With DFT-PBEsol, we obtain for RbAu$_2$PS$_4$ (No. 23) a formation energy from the elements of -0.45 eV atom⁻¹.
Calculations on Mg4Pd3In (P4/mmm) with DFT (LDA) (remark: doubtful: it includes the strain energy of another functional's geometry) yield a formation energy from the elements of -0.57 eV atom⁻¹.
With DFT-PBEsol, we obtain for ScSbSe (No. 139) a formation energy from the elements of -1.06 eV atom⁻¹.
Calculations on NaTlTe2 (P-6m2) with SCAN+rVV10 yield a formation energy from the elements of -0.48 eV atom⁻¹.